Li2B4O7 (I41cd); at 0 K, r²SCAN; largest clamped Pockels coefficient r: 1.61 pm/V; clamped n³r in the best direction: 6.0 pm/V; largest clamped n³r over the permittivity along the field: 1.01 pm/V
Hf3Ta2Ga3H (P6_3/mcm); PBEsol, at 300 K with vibrations; volume at 300 K with vibrations by PBEsol: 16.11 Å³ per atom
TaNbB4 (P6/mmm); DFT-r2SCAN; calculated band gap: 0.00 eV
Tl3NbSe4 (I-43m), temperature: 600, doping: 21; scattering in proportion to the density of states in r²SCAN with spin-orbit coupling; Seebeck coefficient with 10²¹ electrons per cm³ at 600 K, with scattering in proportion to the density of states: -48 μV/K; Seebeck coefficient with 10²¹ holes per cm³ at 600 K, with scattering in proportion to the density of states: 78 μV/K